DFT results

Calculations on one H2 molecule in amorphous Zr2Al2O7 (at one cell's bottleneck, centred 1.78 Å from the nearest atom of the undisturbed glass, closest contact H to O 1.82 Å, at the transition state) with r²SCAN+rVV10 (remark: a learned potential made the glass; for the intact gas, which may also react with the glass; the gas only turns or shifts at the saddle) yield a net Bader charge on the molecule of -0.07 e, a molecular bond distance d_mol of 0.755 Å, a max. glass-atom displacement of 0.62 Å and a strain energy of the glass network of 0.68 eV. With DFT (r2SCAN), we obtain for the vacancy–nitrogen complex (V(S)–N(S)) in 2H-WS2 in P6_3/mmc (2H polytype, at the measured lattice, charge +1, C3v symmetry, local vibrational mode: the 2nd highest of 2) a harmonic wavenumber ν̃ of 496 cm⁻¹ and a localised-mode wavenumber in the harmonic approximation for ¹⁵N rather than ¹⁴N on the defect's N site of 484 cm⁻¹. With DD-r²SCAN, we obtain for a lanthanum vacancy (V(La)) in rhombohedral LaAlO3 in R-3c (net spin moment: 2 μB for charge -1, 1 μB for charge -2) (remark: from an extrapolated curve; such barriers missed their lab check, and real ones can be far lower) a classical barrier to hole trapping by the defect in charge state -2, from configuration-coordinate curves of 0.00 eV and a Marcus barrier for hole capture in charge state -2 of 0.00 eV. Calculations on one Ar atom interacting with a free-standing 1H-WSe2 monolayer containing one V_Se on its top face (permeation TS) with r²SCAN+rVV10 (remark: bonds of the sheet break open; new bonds form within the sheet; within the noise) yield a ν‡ along the reaction coordinate (sheet held fixed) of 68 cm⁻¹.